Q: What does rVV10 give for FePtNi6 [Cmcm]?
A: The net magnetization is 0.84 Bohr magnetons per atom.

Task: estimate the DFT-HSE06 result for O$_{6}$RuSr$_{2}$Zr [I4/m, tetragonal] (+3.6% biaxial strain in the (001) plane).
Answer: net magnetization 0.20 Bohr magnetons per atom

Q: What does HSEsol give for alpha-MnO$_{4}$S (spins alternating (001) planes)?
A: The net magnetization is 0.00 Bohr magnetons per atom.

Task: estimate the DFT-HSE06 result for MoO$_{6}$Sr$_{2}$Ti [I4/m, tetragonal] (+1% biaxial strain in the (110) plane).
Answer: net magnetization 0.20 Bohr magnetons per atom